| Compound | Space group | System | Theory | Result |
|---|---|---|---|---|
| orthorhombic AuZn₅ | Cmmm, No. 65 | - | DFT-HSE06 | calculated energy band gap 0.00 eV |
| TiPt2Al5 | I4/mmm | +2.4% uniaxial strain along [100], other dimensions held | DFT (LDA) | average DOS within approximately ±0.2 eV of the Fermi level 0.316 states/eV per atom |